the transition state of the gas-phase reaction CoCp2 + SiF(OSiH3)3 → CoCpF + Si(OSiH3)3(cyclo[CHCHCHCHCH]) (quartet path; second reactant: a molecular model of a fluoride; surface modeled: silica) was studied in ωB97X-D3(BJ), where its Co-C distance (breaking bond) equals 2.29 Å, its Co-C Mayer bond order (breaking bond) equals 0.83, its Si-F distance (breaking bond) equals 1.83 Å, its Si-F Mayer bond order (breaking bond) equals 0.55, its Co-F distance (forming bond) equals 1.99 Å and its Co-F Mayer bond order (forming bond) equals 0.30.
the product complex of the gas-phase reaction CoCp2 + Si(NH2)4 → Co(NH2)Cp + Si(NH2)3(cyclo[CHCHCHCHCH]) (doublet; second reactant: a molecular model of an amino group; surface modeled: silicon nitride) was studied in ωB97X-D3(BJ), where its Co-C distance (bond that the reaction breaks) equals 4.41 Å, its Co-C Mayer bond order (bond that the reaction breaks) equals 0.00, its Si-N distance (bond that the reaction breaks) equals 1.97 Å, its Si-N Mayer bond order (bond that the reaction breaks) equals 0.76, its Co-N distance (bond that the reaction forms) equals 1.93 Å and its Co-N Mayer bond order (bond that the reaction forms) equals 0.65.